Simulation summary

compound	space group	case	functional	remark	result	measured
Al2BN3	P3m1	-	LAK	-	orientationally averaged effective hole mass (harmonic average) 0.785 m₀	-
NaPBr4	Cmcm	-	PBE+D3(BJ)	-	electron band mass 1.26 m₀	-
Al4C2Ge	R3m	-	DFT (PBE)	doubtful: it includes the strain energy of another functional's geometry	formation energy per atom 0.09 eV atom⁻¹	-
NiSnSb	Pbca	-	DFT (PBE)	-	net magnetization 0.00 Bohr magnetons per atom	-
Sr5ScMn2O10	I4/mmm	-	PBE+U	-	net magnetization 0.39 Bohr magnetons per atom	-
Ti3W9Al4	C2	-	DFT (PBE)	-	average volume per atom 15.7 Å³/atom	-
AlB3N4	P-6m2	-	PBE+D3(BJ)	-	orientationally averaged effective hole mass (harmonic average) 1.242 m₀	-
InGa3AlAs5	R3m	-	DFT (PBE)	-	average volume per atom 24.9 Å³/atom	-
CdFeTa2O7	Ima2	-	PBE+U	-	maximum site-projected spin moment 3.770 μB	-
CoPdNi	P3m1	(11-20) plane strained biaxially by +1.5%	DFT (PBEsol)	-	lattice parameter a 2.612 Å; length of lattice vector c 6.290 Å; calculated density 10.14 g/cc; average distance from each atom to its closest neighbor 2.472 Å; minimum first-shell distance around Co 2.427 Å; d_max from Co to its first coordination shell 2.656 Å	-
LiH2N	Fddd	-	PBE+D3(BJ)	-	calculated band gap Eg 3.56 eV	-
ordered Zr0.5Ti0.5Ir2	F-43m	at a pressure of 10 GPa	DFT (PBEsol)	-	average volume per atom 15.5 Å³/atom	-
AlB5N6	R3	at a pressure of 6 GPa	HSE06@PBE	-	calculated band gap Eg 6.57 eV	-
K4HgP2	R-3m	-	rev-vdW-DF2	-	calculated band gap Eg 0.88 eV	-
TaGeSi	I4mm	+2% uniaxial strain along [110], other dimensions held	DFT (PBE)	-	D(EF) 0.290 states/eV per atom; average band velocity magnitude at EF 7.628 10⁵ m/s; elastic strain energy 6.742 meV per atom; σ_uniaxial (tensile > 0) 6.901 GPa	-
trigermanium tetranitride (Ge3N4)	I-43d	-	DFT (PBE)	-	lattice parameter a 6.897 Å; calculated density 5.545 g/cc; average distance from each atom to its closest neighbor 1.872 Å	Ge3N4 (rhombohedral, R-3): density = 5.25 g/cm³ (pycnometry)